{"compound": "amorphous In-Zn oxide (In:Zn = 1:2)", "system": "O atom (neighbours Zn at 1.96 Å (which has 4 O), In at 2.06 Å (5 O), Zn at 2.20 Å (4 O), In at 2.38 Å (6 O); 2.43 Å from the defect) at interstitial H (charge -1; as H on metal; nearest metals Zn at 1.7 Å, Zn at 2.0 Å, In at 2.0 Å, In at 2.8 Å and Zn at 3.3 Å)", "method": "HSE06 on r2SCAN geometries", "remark": "such values missed their lab check; a learned potential made the glass; it may ionize in a larger cell; usually not the lowest form at this charge", "¹⁷O quadrupolar coupling constant C_Q [MHz]": -4.02, "asymmetry parameter of the nuclear quadrupole interaction": 0.31}